{"formula": "Na2FrSbS4", "sg": "I-42m", "case": "(100) surface plane, 3.7 Å slab", "xc": "HSE06", "average nearest-neighbor distance [Å]": 2.593, "slab thickness between the outermost nuclei [Å]": 2.589, "shortest interatomic distance [Å]": 2.345}
{"formula": "Pt4Ta3", "case": "thin film exposing the (110) face, ~7 Å thick, outermost Ta replaced by Ti", "xc": "PBEsol", "average nearest-neighbor distance [Å]": 2.591, "vertical distance between the top and bottom atoms [Å]": 4.670, "distance from a substituted site to the nearest host atom in the film [Å]": 2.511}
{"formula": "Ba2Se3", "sg": "Cmc2_1", "case": "(010) surface plane, 13.2 Å slab", "xc": "PBEsol", "average nearest-neighbor distance [Å]": 2.868, "slab thickness between the outermost nuclei [Å]": 12.87, "shortest interatomic distance [Å]": 2.403}
{"formula": "BaNiF6", "case": "(11-20) film, about 11 Å thick, with Br for the outermost F", "xc": "PBEsol", "average nearest-neighbor distance [Å]": 2.017, "vertical distance between the top and bottom atoms [Å]": 12.15, "distance from a substituted site to the nearest host atom in the film [Å]": 2.778}
{"formula": "MoTiC2", "sg": "R-3m", "case": "(10-10) surface plane, 3.5 Å slab", "xc": "r2SCAN", "average nearest-neighbor distance [Å]": 2.033, "slab thickness between the outermost nuclei [Å]": 2.449, "shortest interatomic distance [Å]": 1.997}
{"formula": "HgBa2PSb", "sg": "P2_1/m", "case": "(010) surface plane, 11.7 Å slab", "xc": "HSE06", "average nearest-neighbor distance [Å]": 2.753, "slab thickness between the outermost nuclei [Å]": 9.650, "shortest interatomic distance [Å]": 2.344}
{"formula": "CuAgTeO", "sg": "P4/nmm", "case": "(100) surface plane, 7.5 Å slab", "xc": "r2SCAN", "average nearest-neighbor distance [Å]": 2.235, "slab thickness between the outermost nuclei [Å]": 6.454, "shortest interatomic distance [Å]": 1.910}
{"formula": "copper(II) oxide", "sg": "I4/m", "case": "(100) surface plane, 3.4 Å slab", "xc": "r2SCAN", "average nearest-neighbor distance [Å]": 1.873, "slab thickness between the outermost nuclei [Å]": 1.489, "shortest interatomic distance [Å]": 1.851}
{"formula": "TiRh2Al", "sg": "I4/mmm", "case": "(100) surface, 8.2 Å film", "xc": "r2SCAN", "average nearest-neighbor distance [Å]": 2.578, "slab thickness between the outermost nuclei [Å]": 6.493, "shortest interatomic distance [Å]": 2.506}
{"formula": "Sr2Pb", "sg": "Pnma", "case": "(001) surface, 10.1 Å film", "xc": "r2SCAN", "average nearest-neighbor distance [Å]": 3.354, "slab thickness between the outermost nuclei [Å]": 8.313, "shortest interatomic distance [Å]": 3.328}
{"formula": "LuLiTe2", "sg": "P-3m1", "case": "(11-20) surface plane, 8.4 Å slab", "xc": "HSE06", "average nearest-neighbor distance [Å]": 2.847, "slab thickness between the outermost nuclei [Å]": 6.844, "shortest interatomic distance [Å]": 2.770}
{"formula": "EuLi2GeS4", "sg": "I-42m", "case": "(100) surface plane, 6.5 Å slab", "xc": "PBEsol", "average nearest-neighbor distance [Å]": 2.342, "slab thickness between the outermost nuclei [Å]": 6.090, "shortest interatomic distance [Å]": 2.196}
{"formula": "AgYMg2", "case": "thin film exposing the (110) face, ~7 Å thick, outermost Mg replaced by Cd", "xc": "PBEsol", "average nearest-neighbor distance [Å]": 2.913, "vertical distance between the top and bottom atoms [Å]": 5.512, "distance from a substituted site to the nearest host atom in the film [Å]": 2.967}
{"formula": "CaIrO3", "sg": "Pnma", "case": "(001) surface, 5.3 Å film", "xc": "r2SCAN", "average nearest-neighbor distance [Å]": 2.025, "slab thickness between the outermost nuclei [Å]": 4.714, "shortest interatomic distance [Å]": 1.883}
{"formula": "Ru2CaAs2", "sg": "I4/mmm", "case": "(100) surface plane, 4.2 Å slab", "xc": "r2SCAN", "average nearest-neighbor distance [Å]": 2.514, "slab thickness between the outermost nuclei [Å]": 2.675, "shortest interatomic distance [Å]": 2.422}
{"formula": "CdCaBaPAs", "sg": "Cmc2_1", "case": "(100) surface plane, 8.7 Å slab", "xc": "r2SCAN", "average nearest-neighbor distance [Å]": 2.770, "slab thickness between the outermost nuclei [Å]": 6.719, "shortest interatomic distance [Å]": 2.582}
{"formula": "PdCa3Ba", "case": "thin film exposing the (10-10) face, thickness ≈ 14 Å, indices referred to the ordered cell, La substituted for the outermost Ba", "xc": "PBEsol", "average nearest-neighbor distance [Å]": 3.007, "vertical distance between the top and bottom atoms [Å]": 10.91, "distance from a substituted site to the nearest host atom in the film [Å]": 3.581}
{"formula": "SnAuNi2", "sg": "I4/mmm", "case": "(101) surface plane, 8.8 Å slab", "xc": "r2SCAN", "average nearest-neighbor distance [Å]": 2.607, "slab thickness between the outermost nuclei [Å]": 7.077, "shortest interatomic distance [Å]": 2.552}
{"formula": "BiIrTh", "case": "thin film exposing the (110) face, ~7 Å thick, outermost Th replaced by La", "xc": "PBEsol", "average nearest-neighbor distance [Å]": 2.783, "vertical distance between the top and bottom atoms [Å]": 5.006, "distance from a substituted site to the nearest host atom in the film [Å]": 2.891}
{"formula": "VNaCs2O4", "sg": "P2_1/m", "case": "(010) surface plane, 12.3 Å slab", "xc": "r2SCAN", "average nearest-neighbor distance [Å]": 2.099, "slab thickness between the outermost nuclei [Å]": 11.25, "shortest interatomic distance [Å]": 1.689}
{"formula": "HfPtSe3Te", "sg": "Cm", "case": "sheet, 1 layer", "xc": "r²SCAN+D3(BJ)", "average nearest-neighbor distance [Å]": 2.573, "vertical distance between the top and bottom atoms [Å]": 3.395, "unit-cell parameter a [Å]": 3.764, "lattice parameter b [Å]": 6.264}
{"formula": "Ti4MoCo3", "sg": "P4/mmm", "case": "(110) surface, 4.3 Å film", "xc": "r2SCAN", "average nearest-neighbor distance [Å]": 2.375, "slab thickness between the outermost nuclei [Å]": 2.126, "shortest interatomic distance [Å]": 2.335}
{"formula": "RuTi3Zr2N6", "sg": "C2/m", "case": "(010) surface plane, 4.6 Å slab", "xc": "r2SCAN", "average nearest-neighbor distance [Å]": 2.098, "slab thickness between the outermost nuclei [Å]": 2.994, "shortest interatomic distance [Å]": 2.021}
{"formula": "Mg2B", "sg": "C2/m", "case": "(100) surface plane, 10.8 Å slab", "xc": "r2SCAN", "average nearest-neighbor distance [Å]": 2.392, "slab thickness between the outermost nuclei [Å]": 10.87, "shortest interatomic distance [Å]": 1.726}